Calculated properties

formula & space group & system & functional & remark & result & experiment \\
\hline
LaCrAs2 & R-3m & (11-20) surface, 4.0 Å film & HSE06 & - & density of states within about 0.2 eV of the Fermi level 0.214 states/eV per atom; spin polarisation near the Fermi level 97.98 %; largest spin moment on one atom 3.409 μB & - \\
Bi$_{2}$AsS & R$\bar{3}$m, no. 166 & - & LDA & - & density of states within about 0.2 eV of the Fermi level 0.499 states/eV per atom; mean Fermi velocity 8.289 10⁵ m/s & - \\
IrZn8 & I4/mmm & (100) surface, 8.1 Å film & PBEsol & - & computed band gap 0.0 eV & - \\
calcite-type FeBO3 & R-3c & neutral O interstitial, 40-atom cell & PBEsol & - & largest shift of a host atom 0.729 Å & - \\
NbWO$_{4}$(110) surface & I4$_{1}$md, no. 109 & film thickness 9.8 Å & HSE06 & doubtful: it includes the strain energy of another functional's geometry & surface energy 1.1 J/m² & - \\
SrMgAg(100) surface & Pnma, no. 62 & film thickness 7.7 Å & r2SCAN+D4 & doubtful: it includes the strain energy of another functional's geometry & surface energy 0.7 J/m² & - \\
KScSe$_{2}$ & R3m, no. 160 & - & HSE12s & - & computed band gap 2.5 eV & - \\
Hf$_{2}$Ti$_{3}$CN$_{4}$(110) surface & I4mm, no. 107 & film thickness 6.5 Å & r2SCAN & - & density of states within about 0.2 eV of the Fermi level 0.346 states/eV per atom & - \\
K$_{2}$SbBr$_{5}$(001) surface & C2, no. 5 & film thickness 15.7 Å & PBEsol & - & ionization potential 5.6 eV & - \\
Ba3Ni2O6 & I4/mmm & (101) surface, 11.4 Å film & HSE06 & - & largest spin moment on one atom 1.875 μB & - \\
AgCu$_{2}$MnSe$_{4}$ & I$\bar{4}$2m, no. 121 & - & r2SCAN & - & density of states within about 0.4 eV of the Fermi level 0.548 states/eV per atom; spin polarisation near the Fermi level 41.03 %; largest spin moment on one atom 3.314 μB & - \\
MgRhPdZn(110) surface & F$\bar{4}$3m, no. 216 & film thickness 4.3 Å & HISS+SOC & - & computed band gap 0.0 eV & - \\
Pb8Te & I4/mmm & - & HSEsol & - & density of states within about 0.2 eV of the Fermi level 0.523 states/eV per atom & - \\
Ti2Ni-type Hf$_{2}$Pt & - & substitutional Zr impurity at the Hf site (14-fold site), substituted fraction x = 1/16 & r2SCAN & - & substitution energy 0.1 eV & - \\
SrNi$_{2}$F$_{6}$(11$\bar{2}$0) surface & P$\bar{3}$1m, no. 162 & film thickness 10.4 Å & optPBE-vdW & - & electron affinity 5.3 eV & - \\
β1-Cu$_{3}$Al & Fm$\bar{3}$m, no. 225 & substitutional Cr impurity at the Al site, substituted fraction x = 1/8 & PET-OMat-S (machine-learned potential) & - & substitution energy 1.8 eV & - \\
Nb$_{5}$Mo$_{4}$Ru(110) surface & P4/mmm, no. 123 & film thickness 6.8 Å & r2SCAN & - & mean distance to the nearest neighbour 2.698 Å; distance between the film's outermost nuclei 4.532 Å; shortest distance between two atoms 2.565 Å & - \\
Zr$_{2}$SbP(11$\bar{2}$0) surface & P6$_{3}$/mmc, no. 194 & film thickness 9.5 Å & BEEF-vdW & - & density of states within about 0.2 eV of the Fermi level 0.471 states/eV per atom & - \\
YScSn & P4/nmm & neutral Sc-on-Sn antisite, 24-atom cell, from the pure elements & r2SCAN & - & defect formation energy 3.6 eV & - \\
K2HTiF7 & P21/m & Bi substituting for Ti, 1 in 4 & r2SCAN+D3(BJ) & doubtful: it relaxed to a cell whose proportions differ from the given one's by over 8% & computed widest gap near the Fermi level 2.619 eV; computed gap between filled and empty levels 0.772 eV & - \\
Ge$_{3}$Sb$_{2}$SeTe$_{5}$ & P1, no. 1 & - & r2SCAN & doubtful & density of states within about 0.4 eV of the Fermi level 0.226 states/eV per atom & - \\
Ba$_{2}$SbSnP & P2$_{1}$/m, no. 11 & - & PET-OMat-S (machine-learned potential) & doubtful: it relaxed to a cell whose proportions differ from the given one's by over 8%; without LO-TO splitting & top optical phonon 298 cm⁻¹ & - \\
Cu$_{12}$InGaSn$_{2}$ & P$\bar{6}$m2, no. 187 & - & PBEsol & - & volume 13 Å³ per atom & - \\
HfZn$_{2}$Ga$_{2}$(001) surface & Cmcm, no. 63 & film thickness 7.7 Å & optPBE-vdW & - & density of states within about 0.2 eV of the Fermi level 0.518 states/eV per atom & - \\
Sr2Ga3 & Cmcm & (001) surface, 8.6 Å film & r2SCAN & - & density of states within about 0.2 eV of the Fermi level 0.651 states/eV per atom & - \\
PdCoO$_{2}$ delafossite & - & neutral C interstitial, supercell of 28 atoms & PBEsol+SOC & - & density of states within about 0.4 eV of the Fermi level 0.332 states/eV per atom & - \\
Na$_{2}$CuAs & Cmcm, no. 63 & - & r2SCAN & - & volume 21 Å³ per atom & - \\
K$_{2}$NbRuO$_{6}$ & Fm$\bar{3}$m, no. 225 & neutral H interstitial, pure-element reservoirs, 40-atom supercell & PBEsol & doubtful & defect formation energy -0.4 eV & - \\
PbCdSn2Te4 & C2/m & - & r2SCAN+rVV10 & doubtful: the gap is so narrow that the bands may be crossed or inverted & computed band gap 0.0 eV & - \\
ZnIn3AsSe4 & P1 & Ge substituting for In (site 2 of 3), 1 in 12 & r2SCAN+D3(BJ)-ATM & doubtful: it includes the strain energy of another functional's geometry & substitution energy 1.8 eV & - \\
ZrTi$_{5}$N$_{6}$ & P4/mmm, no. 123 & neutral interstitial N, pure-element reservoirs, 48-atom supercell & r2SCAN+SOC & doubtful: it includes the strain energy of another functional's geometry & defect formation energy 3.2 eV & - \\
ZnSe(11$\bar{2}$0) surface & R3m, no. 160 & film thickness 8.0 Å & r2SCAN+D4+SOC & doubtful: it includes the strain energy of another functional's geometry & surface energy 0.5 J/m² & ZnSe (F-43m): surface energy = 0.6 J/m² ((110) face, fracture energy, fracture experiments) \\